Formula; Symmetry; Functional; Volume [Å³ per atom]
Hf3ZrCN2; I4mm; HSE06; 13.7
ordered Ga2Te2.5Se0.5; P1; HSE06; 31.3